Simulation summary

Within PW91, EuRh<sub>2</sub>As<sub>2</sub> (europium rhodium arsenide) (space group I4/mmm) (remark: doubtful) is found to have an electronic density of states near the Fermi level (within about 0.2 eV) of 0.878 states/eV per atom and a degree of spin polarisation around E<sub>F</sub> of 27.71 %.